BiAl2Sb (R3m), (11-20) slab by r2SCAN (remark: on (11−20), N next to Al, H to Sb) => r2SCAN activation energy for dissociation of adsorbed NH3 1.33 eV, r2SCAN transition-state energy for NH3 dissociation -0.04 eV, adsorption energy ΔE_ads of NH3 dissociated into neighboring fragments, calculated with r2SCAN -0.56 eV
CoLaGe2 (Cmcm), (131) slab by r2SCAN (remark: on (131), nearest to Co) => r2SCAN activation energy for dissociation of adsorbed NH3 0.74 eV, r2SCAN transition-state energy for NH3 dissociation -0.1 eV, adsorption energy ΔE_ads of NH3 dissociated into neighboring fragments, calculated with r2SCAN -1.26 eV
GaY4CaS4 (I4/m), (001) slab by r2SCAN (remark: on (001), N next to Y, H to Ga and Y) => r2SCAN activation energy for dissociation of adsorbed NH3 0.87 eV, r2SCAN transition-state energy for NH3 dissociation -0.09 eV
LaZr3C2N2 (R-3m), (0001) surface by r2SCAN (remark: on (0001), nearest to N) => r2SCAN activation energy for dissociation of adsorbed NH3 0.31 eV, r2SCAN transition-state energy for NH3 dissociation -0.49 eV
Hg3Ba5O (P4/nmm), (001) slab by r2SCAN (remark: on the BaO side of (001), N next to Ba, H to Ba and O) => r2SCAN activation energy for dissociation of adsorbed NH3 0.19 eV, r2SCAN transition-state energy for NH3 dissociation -0.37 eV
SnSc2O (Pnma), (210) slab by r2SCAN (remark: on (210), N next to Sc, H to Sc and Sn) => r2SCAN activation energy for dissociation of adsorbed NH3 1.29 eV, energy barrier for dissociating gaseous NH3 on the surface (r²SCAN) 0.14 eV, r2SCAN transition-state energy for NH3 dissociation 0.14 eV
CrB-type YSi (Cmcm), (111) surface by r2SCAN (remark: on (111), nearest to Si and Y) => r2SCAN activation energy for dissociation of adsorbed NH3 0.94 eV, r2SCAN transition-state energy for NH3 dissociation -0.06 eV, adsorption energy ΔE_ads of NH3 dissociated into neighboring fragments, calculated with r2SCAN -1.09 eV
Hf3Y2CN4 (R-3m), (10-110) slab by r2SCAN (remark: on (1 0 −1 10), N next to Y, H to N and Y) => r2SCAN activation energy for dissociation of adsorbed NH3 0.50 eV, r2SCAN transition-state energy for NH3 dissociation -0.25 eV
Al6Cu6Y (Immm), (001) slab by r2SCAN (remark: on the Al side of (001), nearest to Al and Cu) => r2SCAN activation energy for dissociation of adsorbed NH3 1.11 eV, r2SCAN transition-state energy for NH3 dissociation -0.12 eV, adsorption energy ΔE_ads of NH3 dissociated into neighboring fragments, calculated with r2SCAN -0.97 eV
FeMn3 (Pmmm), (110) slab by r2SCAN (remark: on (110), N next to Fe and Mn, H to Fe) => r2SCAN activation energy for dissociation of adsorbed NH3 0.83 eV, energy barrier for dissociating gaseous NH3 on the surface (r²SCAN) 0.05 eV, r2SCAN transition-state energy for NH3 dissociation 0.05 eV
Ni4YSi (Cmmm), (001) slab by r2SCAN (remark: on the YNi2 side of (001), nearest to Ni) => r2SCAN activation energy for dissociation of adsorbed NH3 0.76 eV, r2SCAN transition-state energy for NH3 dissociation -0.18 eV, adsorption energy ΔE_ads of NH3 dissociated into neighboring fragments, calculated with r2SCAN -1.91 eV
ThCN (C2/m), (20-1) slab by r2SCAN (remark: on (20−1), N next to Th, H to N and Th) => r2SCAN activation energy for dissociation of adsorbed NH3 0.70 eV, r2SCAN transition-state energy for NH3 dissociation -0.06 eV
Ga2Y10TeS7 (Pm), (010) slab by r2SCAN (remark: on the Y5GaS4 side of (010), N next to Y, H to Ga and Y) => r2SCAN activation energy for dissociation of adsorbed NH3 0.79 eV, r2SCAN transition-state energy for NH3 dissociation -0.25 eV, adsorption energy ΔE_ads of NH3 dissociated into neighboring fragments, calculated with r2SCAN -1.35 eV
Zr8YSrC3N7 (P2/m), (113) slab by r2SCAN (remark: on (113), N next to Y, H to N, Sr and Y) => r2SCAN activation energy for dissociation of adsorbed NH3 0.26 eV, r2SCAN transition-state energy for NH3 dissociation -0.56 eV
SnNiLu (Pnma), (101) slab by r2SCAN (remark: on (101), N next to Lu, H to Lu and Ni) => r2SCAN activation energy for dissociation of adsorbed NH3 0.61 eV, r2SCAN transition-state energy for NH3 dissociation -0.61 eV
Al3Fe3Si2 (Pnna), (013) slab by r2SCAN (remark: on (013), N next to Al and Fe, H to Fe) => r2SCAN activation energy for dissociation of adsorbed NH3 0.51 eV, adsorption energy ΔE_ads of NH3 dissociated into neighboring fragments, calculated with r2SCAN -1.73 eV, r2SCAN transition-state energy for NH3 dissociation -0.55 eV
AuNi4Ho (F-43m), (111) slab by r2SCAN (remark: on the Ni side of (111), nearest to Ni) => r2SCAN activation energy for dissociation of adsorbed NH3 0.60 eV, adsorption energy ΔE_ads of NH3 dissociated into neighboring fragments, calculated with r2SCAN -1.46 eV, r2SCAN transition-state energy for NH3 dissociation -0.03 eV
Sc2CO (I41/amd), (100) slab by r2SCAN (remark: on (100), N next to Sc, H to C and Sc) => r2SCAN activation energy for dissociation of adsorbed NH3 0.55 eV, r2SCAN transition-state energy for NH3 dissociation -0.2 eV
CuThGeN (P4/nmm), (102) slab by r2SCAN (remark: on (102), nearest to N and Th) => r2SCAN activation energy for dissociation of adsorbed NH3 0.65 eV, r2SCAN transition-state energy for NH3 dissociation -0.27 eV, adsorption energy ΔE_ads of NH3 dissociated into neighboring fragments, calculated with r2SCAN -0.81 eV
UZr3C4 (I4/mmm), (100) surface by r2SCAN (remark: on (100), N next to Zr, H to C and Zr) => r2SCAN activation energy for dissociation of adsorbed NH3 0.77 eV, r2SCAN transition-state energy for NH3 dissociation -0.1 eV